DFT results

low-density amorphous InGaZnO4 (4.75 g/cm³), O atom (bonded to 2 In and 1 Ga; 2.84 Å from the defect) at an O vacancy holding one H (charge -1; as H on metal; the missing O was bonded to 2 In and 1 Zn; nearest metals Zn at 1.8 Å, In at 2.3 Å, In at 2.3 Å, Ga at 3.2 Å and Ga at 3.7 Å) | r2SCAN meta-GGA (remark: not checked against measurements; a learned potential made the glass; metals trap two of the electrons, and in HSE06 such forms are almost never as stable as charge +1; without the cell's charged background, about 0.2 eV higher per unit of positive charge; with the core hole its sign may differ) | initial-state oxygen 1s core-electron binding energy minus its mean value in the film without defects -0.25 eV | O 1s binding energy shift in the initial-state approximation, relative to the same atom without the defect -0.07 eV